First-principles data

Formula & Space group & Theory & Result \\
\hline
ZnPt3CaSr & R3m, No. 160 & PBEsol & near-Fermi-level density of states (DOS, window half-width ≈ 0.2 eV) 0.288 states/eV per atom; Hill shear modulus 49.60 GPa; polycrystalline Young's modulus (Hill) 130.6 GPa; single-crystal elastic constant C11 210.7 GPa; single-crystal elastic constant C12 76.80 GPa; single-crystal elastic constant C13 76.02 GPa \\
NiCu3 & P6_3/mmc, No. 194 & MS-B86bl & near-Fermi-level density of states (DOS, window half-width ≈ 0.2 eV) 0.486 states/eV per atom \\